Calculated properties

r²SCAN predicts that an O atom (bonded to 3 In; 3.97 Å from the defect) at an O vacancy holding two H (charge 0; as two H on metals; the missing O was bonded to 2 In, 1 Ga and 1 Zn; nearest metals Zn at 2.0 Å, Ga at 2.4 Å, In at 2.5 Å, In at 2.5 Å and Ga at 3.3 Å) in a-InGaZnO$_4$ (low density, 4.75 g/cc) (remark: not checked against measurements; a learned potential made the glass; with the core hole its sign may differ) has an initial-state contribution to the O 1s binding energy shift from the average over O atoms in the defect-free film of -0.25 eV and an initial-state chemical shift of the O 1s XPS binding energy from the same atom's defect-free value of 0.06 eV. r2SCAN on HSE06 geometries predicts that In on Hf's site in monoclinic HfO2 in P21/c (charge 0, spin 1/2, about C1 symmetry, nucleus: O with 3 Hf at 2.09 to 2.15 Å and 1 O at 2.33 Å, 2.33 Å from the atom with the most spin) (remark: a lower, rearranged state exists; in a test radical the isotropic part was over 25% off the all-electron value) has an isotropic hyperfine parameter a for ¹⁷O of -58.0 MHz and an A$_{dip}$(¹⁷O) (A∥ = A$_{iso}$ + 2A_dip) of -49.5 MHz. r2SCAN+rVV10//rev-vdW-DF2 predicts that the reaction CH2CO* + O* → CHCO* + OH* on Rh(111) (remark: not checked against measurements; the slab's lower magnetic state isn't used) has a ΔE$_{rxn}$ (species adsorbed separately) of 0.15 eV. HSE06 on r2SCAN geometries predicts that an O atom (bonded to 3 Ga at 1.87 to 1.97 Å) in amorphous Ga2O3 (defect-free, quenched sample 3) (remark: such values missed their lab check; a learned potential made the glass) has a ¹⁷O quadrupolar coupling constant C_Q of 5.97 MHz. RPBE ΔSCF on r2SCAN+rVV10 geometries gives a surface Si atom (bonded to 4 Ni and Si, and to Ta of the adsorbate; level with the adsorbate-free surface's top heavy atom) beside reacted TaCl5 (split into Cl3Ta (on Ni and Si) and 2 × Cl (on Si)) on clean NiSi(010) surface (indexed in Pnma with b as the shortest axis) (adsorbate coverage of 0.89 per nm²) (remark: its lab check passed, but had no case like this; the thin slab distorts; the surface is metastable, as it has a lower form; other products may be lower) a Si 2p3/2 BE (vs. E$_F$, one-point calibration to experiment) of 99.33 eV and a Si 2p3/2 CLS relative to the substrate component of -0.35 eV. r²SCAN gives an In atom (bonded to 5 O at 2.09 to 2.17 Å) in amorphous In-Ga-O with In:Ga = 1:2 (non-defective cell, melt-quench realization 2) (remark: such values missed their lab check, which had only other elements; a learned potential made the glass) a ¹¹⁵In nuclear quadrupole coupling constant (C_Q) of 123 MHz and a η$_Q$ of 0.53. r2SCAN+rVV10 gives a surface Cu atom (bonded to 9 Cu, and to 2 Ge of the adsorbate; 0.2 Å above the adsorbate-free surface's top heavy atom) beside intact adsorbed Ge2H6 on bare Cu(111) slab (adsorbate coverage of 1.14 per nm²) (remark: partly dissociated, with a bond stretched by over 18%; at best metastable, as a reacted form is lower) a shortest Cu–Cu bond of 2.54 Å, a maximum Cu–Cu bond length of 2.66 Å, a closest Cu–Ge contact distance to the adsorbate of 2.43 Å and a maximum Cu–Ge bond distance to the adsorbate of 2.44 Å. r2SCAN+rVV10 gives the reaction OctPO3H2 → C8H18O3P* + H* (by C-H scission; OctPO3H2 = octylphosphonic acid) on bare Mo(110) (1.54 nm² cell) (remark: this method missed its lab check on barriers) a transition-state energy relative to the separated reactants of -1.75 eV. PBEsol on HSE06 geometries gives Zr on Si's site next to a vacancy of O in alpha-quartz SiO2 in P3221 (charge -1, spin 1/2, about C1 symmetry, nucleus: O with 1 Si at 1.58 Å and 1 Zr at 2.01 Å, 2.01 Å from the atom with the most spin) an isotropic hyperfine parameter a for ¹⁷O of -0.89 MHz, an A$_{dip}$(¹⁷O) (A∥ = A$_{iso}$ + 2A_dip) of -4.72 MHz, a nuclear quadrupole coupling constant of ¹⁷O of -2.24 MHz and an atomic spin population (Voronoi partitioning) of 0.050 electrons. r2SCAN+rVV10 predicts that an unsupported 8-cation-layer Hf$_{0.5}$Zr$_{0.5}$O$_2$ (100) slab cleaved from the centrosymmetric orthorhombic Pbcn phase (4.9 x 5.7 x 5.2 Å reference cell for hkl, interleaved Hf and Zr planes, uncovered surfaces) (remark: this method missed its lab check) has a percentage change from bulk in the separation of cation layers 1 and 2 (labelled from the surface inwards, mean of upper and lower faces) of -0.9 %, a percentage change from bulk in the separation of cation layers 2 and 3 (labelled from the surface inwards, mean of upper and lower faces) of 0.4 %, a percentage change from bulk in the separation of cation layers 3 and 4 (labelled from the surface inwards, mean of upper and lower faces) of -0.1 % and a percentage change from bulk in the separation of cation layers 4 and 5 (labelled from the surface inwards, mean of upper and lower faces) of 0.1 %. PBE0-D3(BJ)//ωB97X-D3(BJ) gives the gas-phase dissociative electron attachment e⁻ + ZnCl(OiPr) → Zn(OiPr)⁻ + Cl (remark: not checked against measurements) a 0 K thermochemical limit for the reaction of 2.79 eV. r²SCAN predicts that InGaZnO$_4$:W (R3m, 11.1% substitution on the Ga site, [W] = 1.4×10²¹ cm⁻³) (crystal with Ga and Zn in separate layers, periodic array of neutral dopants, at the undoped r2SCAN lattice, a competing form, site symmetry 1) (remark: not checked against measurements) has an energy relative to the preferred form with site symmetry m of 0.07 eV, a mean nearest-neighbour distance of tungsten of 1.980 Å, a shortest distance from W to an atom in its first coordination shell of 1.843 Å, a length of the longest bond between tungsten and its nearest neighbours of 2.030 Å, a W offset from the regular lattice position of 0.30 Å and a total spin moment per impurity of 1.95 μB. r²SCAN predicts that interfacial H in the Ir(111)/N-TiN(111) coincidence interface (N-terminated TiN) (ground-state solute site, one solute per 1.02 nm² of interface, lattice-matched at 16:13 surface cells with a 13.9° twist, TiN strained by 0.8% and 0.8%) (remark: an idealized interface, with no sites tried inside the TiN) has a distance from the H solute to the nearest Ir atom of 1.69 Å, a distance from the H solute to the nearest N atom of 2.32 Å, a Bader charge on the H solute atom of -0.06 e and an atomic volume of the H solute (Voronoi) of 14.7 Å³. r2SCAN on PBEsol geometries predicts that random substitution of titanium by phosphorus in Ti in P6$_3$/mmc (defect-to-lattice-site ratio 12.0:100) (remark: the lattice partly rebuilt itself on relaxing; a cell changed shape, which a film might not allow) has a N(E$_F$) of 1.1 states/(eV atom). r2SCAN ΔSCF on r2SCAN+rVV10 geometries gives a C atom (bonded to 3 H and C) of intact adsorbed EtI on bare Ru(0001) (coverage 0.99 per nm²) (remark: not checked against measurements; at best metastable, as a reacted form is lower) a core-level C 1s binding-energy shift (relative to C bonded to 3 H and C in gaseous EtI, after adding the adsorbate-free surface's work function) of -1.22 eV, an initial-state part of the C 1s shift (relative to C bonded to 3 H and C in gaseous EtI, after adding the adsorbate-free surface's work function) of 1.01 eV and a final-state (screening) part of the C 1s shift (relative to C bonded to 3 H and C in gaseous EtI, after adding the adsorbate-free surface's work function) of -2.23 eV. PBEsol ΔSCF on r2SCAN geometries predicts that a Mg–O defect pair (Mg$_{\mathrm{Si}}$–O$_{\mathrm{N}}$) in beta-Si$_3$N$_4$ (charge -1, on the N site with 3 Si at 1.73 Å, atom: N with 2 Si at 1.65 Å and 1 Mg at 1.93 Å, 1.9 Å from the defect) (remark: such values missed their lab check) has a N 1s core-level shift relative to the same site in the perfect crystal of -2.05 eV and a N 1s BE shift referenced to the mean over N sites in the pristine host of -1.96 eV. transition-state theory on HSE06-D3(BJ)//r2SCAN+rVV10 with a CCSD(T) cluster correction predicts that the etch step (*Si)2(*SiCl)Si• + NF3(g) → (*Si)2(*SiCl)SiF + NF2(g) (the dangling bond taking F from NF3) on Si(100)-(2×1), with one Cl on each dimer atom (1.18 nm² cell) (remark: this method missed its lab check on barriers; semilocal DFT tends to lower or remove radicals' barriers) has a log10(r/s⁻¹) for barrier crossing per vacant site from the gas at 1 Torr and 25 °C of -2.2, a log10(r/s⁻¹) for barrier crossing per vacant site from the gas at 1 Torr and 250 °C of 0.0, a log10(r/s⁻¹) for barrier crossing per vacant site from the gas at 1 Torr and 600 °C of 1.4 and a base-10 logarithm of the first-order rate constant in s⁻¹ for reaction of the adsorbed reactant at 25 °C of 6.4. r2SCAN+rVV10 gives La-doped wurtzite AlN with La on 16.7% of cation sites ((0001) film, -2% biaxial strain, one Al$_{40}$La$_8$N$_{48}$ SQS, single-domain) (remark: this method missed its lab check) a piezoelectric charge constant d$_{33}$,f of a clamped film, perpendicular to the film plane of 2.61 pm/V. r²SCAN predicts that a Ga atom (bonded to 4 O; 3.12 Å from the defect) at interstitial H (charge +1; as a hydroxyl; nearest metals In at 2.6 Å, In at 2.7 Å, In at 2.8 Å, Ga at 2.8 Å and In at 3.0 Å) in amorphous mixed oxide of indium, gallium and zinc in the atomic proportions 3:1:1 (remark: such values missed their lab check; a learned potential made the glass) has a gallium-71 quadrupolar coupling C_Q of 10.7 MHz and a η$_Q$ of 0.32. r2SCAN+rVV10 predicts that tetragonal (P42/nmc) Hf0.5Zr0.5O2 with Gd on 3.12% of the cation sites and F on 1.56% of the anion sites (stress-free, one quasi-random Zr16Hf15GdO63F cell) has an effective coordination number around Gd of 7.6, an average first-shell bond length of Gd of 2.305 Å, an effective coordination number around Hf of 6.5, an average first-shell bond length of Hf of 2.138 Å, an effective coordination number around Zr of 6.6 and an average first-shell bond length of Zr of 2.154 Å. ωB97M-V/C-PCM//B3LYP-D4 predicts that the aqueous cleavage of the In-Sb bond of InCl2(H2O)-SbH2 (a cluster model of InSb) by HBr (3 further explicit waters, etchant at 1 mol/L, its parts already together, a path on which the metal first binds the new group) (remark: this method missed its lab check; the change with temperature is unreliable; the metal has fewer neighbors than in many solids, so may react far more easily than its film; the metal may hold too few waters; ωB97M-V's barriers on metals are below measured ones) has a log₁₀(k$_{TST}$/s⁻¹) per bond (80 °C, [preassociated etchant] = 1 M) of -0.8. r2SCAN+rVV10 gives Lu-doped wurtzite AlN with Lu on 8.33% of cation sites ((0001) film, ε$_{xx}$ = ε$_{yy}$ = -3%, single SQS cell (Al$_{44}$Lu$_4$N$_{48}$)) (remark: this method missed its lab check) an electromechanical coupling coefficient k_t² of 3.4 %. r2SCAN+rVV10 gives the reaction Ru(dmbd)(CO)3 → Ru(dmbd)(CO)2* + CO* (dissociative adsorption; dmbd = 2,3-dimethylbutadiene) on clean (111) surface of Al (cell cross-section 1.10 nm² parallel to the surface) a R(Ru-C) in the transition-state geometry, bond broken of 2.75 Å and a lower bound on ν$_{imag}$ at the transition state of 86 cm^-1. one-shot HSE06 on r2SCAN+rVV10 orbitals and geometries gives a free-standing (01-12)-cut membrane of corundum-structured Al$_2$O$_3$ (R-3c) comprising 8 cationic layers (indexed in a 4.8 × 4.8 × 13.0 Å basis, double-sided HF adsorption, 1 per side per 24 Å² cell) (remark: this method missed its lab check; sensitive to the arrangement of H; the k-mesh can miss a band edge) an IE from the bulk valence band edge (two-face mean) of 9.51 eV.